First-principles data

Cu2 Ni1, (010)-oriented slab, ≈11 Å thick, Cu → Fe substitution at the outermost Cu sites
functional: WC
remark: doubtful
magnetic moment: 0.78 μB/atom

1T-VTe₂ in P3̄m1, two-dimensional (2D) nanosheet, 3-layer slab
functional: optB86b-vdW
magnetic moment: 0.17 μB/atom

B2 FeRh in Pm-3m, (110) surface, 12.8 Å film
functional: GGA-PBEsol
magnetic moment: 2.13 μB/atom

karelianite (V₂O₃), (0001) surface plane, 4.8-Å-thick slab
functional: GGA-PBE
magnetic moment: 0.80 μB/atom